Rh(111)/Ir(111) interface between fcc Rh and fcc Ir, the lowest in energy of 3 small samples, listed from the bottom up, strained by up to 0.6%, close-packed rows parallel, with about 50% of the atoms exchanged at random between the two interfacial planes by r2SCAN meta-GGA (remark: the mixing is imposed, and needn't be stable) => shortest Rh-Ir distance (between the lower Rh and the upper Ir) 2.68 Å